Calculated properties

Calculations on AsTe glass (atomic ratio As:Te = 47:53) with r2SCAN+rVV10 (remark: a learned potential made the glass) yield a high-frequency relative permittivity (ε_∞) of 16.4 and a static dielectric constant κ of 28.7.
Calculations on PSe glass (atomic ratio P:Se = 12:88) with r2SCAN+rVV10 (remark: a learned potential made the glass) yield a high-frequency relative permittivity (ε_∞) of 7.60 and a static dielectric constant κ of 10.2.
Calculations on GeSbS glass (atomic ratio Ge:Sb:S = 35:15:50) with r2SCAN+rVV10 (remark: a learned potential made the glass) yield a high-frequency relative permittivity (ε_∞) of 9.54 and a static dielectric constant κ of 18.0.
With r2SCAN+rVV10, we obtain for Sn–Al–In–O glass (20.8 at.% Sn, 8.2 at.% Al, 6.8 at.% In and 64.2 at.% O) (remark: a learned potential made the glass) a high-frequency relative permittivity (ε_∞) of 4.06 and a static dielectric constant κ of 14.5.